First-principles data

Crystal, Symmetry, Method, Result
Zr2(PO4)2(SeO4), Cc, r2SCAN shifted to the HSE06 gap, refractive index for 589 nm light polarised at an angle of 44° to the a-axis 1.67; index of refraction for b-polarized light (589 nm) 1.69; refractive index n for 589 nm light polarised at 10° to the c axis 1.69
FrRb2Ag3P2, R-3m, r2SCAN+rVV10 shifted to the HSE06 gap, ordinary index n_o at 589 nm (E ⊥ c) 3.36; refractive index along the c axis at 589 nm 2.99